Calculated properties

formula  functional  remark  result
dissociation of adsorbed CH₂CCHC(CH₂)O into adsorbed CH₂C(O)CHCCH and H on Mo(110)  harmonic transition-state theory on r2SCAN+rVV10//rev-vdW-DF2  the same calculation in rev-vdW-DF2 missed its lab check on barriers  log10 of the forward rate constant in s⁻¹ (200 °C) 10.1; log10 of the forward rate constant in s⁻¹ (300 °C) 10.7; log10 of the forward rate constant in s⁻¹ (400 °C) 11.1; log10 of the backward rate constant in s⁻¹ (300 °C, per site at unit coverages) 2.6
CH₂CHCHCH* + O* → CH₂CHCCH* + OH* step on the (101̄5) surface of Ru  harmonic transition-state theory on RPBE//rev-vdW-DF2  -  log10 of the forward rate constant in s⁻¹ (200 °C, per site at unit coverages) -4.1; log10 of the forward rate constant in s⁻¹ (300 °C, per site at unit coverages) -1.1; log10 of the forward rate constant in s⁻¹ (400 °C, per site at unit coverages) 1.0; log10 of the backward rate constant in s⁻¹ (300 °C, per site at unit coverages) -2.1